| formula | symmetry | method | E_f [eV/atom] |
|---|---|---|---|
| ZrSi5Ge6 | Pmm2 | PET-OMAD-S (machine-learned potential) | 0.13 |